{"compound": "In3GaN4", "space_group": "R-3m", "method": "r²SCAN", "density [g/cm³]": 8.233, "mean distance to the nearest neighbour [Å]": 2.263, "lattice constant a [Å]": 3.222, "lattice constant c [Å]": 31.65, "mean distance from the N site to its 6 nearest neighbours [Å]": 2.281}